indium phosphide, oxygen–nitrogen defect pair (O_P–N_P), 0 charge state, S = 1/2, symmetry close to Cs
functional: r2SCAN on HSE06 geometries
spin population summed over all In atoms: 0.48 electrons
spin population summed over all N atoms: 0.09 electrons
spin population summed over all O atoms: 0.08 electrons
spin population summed over all P atoms: 0.35 electrons